r2SCAN meta-GGA predicts that TaVO5 (space group P2_1/c) has a polaron binding energy E_p (holes) of 440 meV.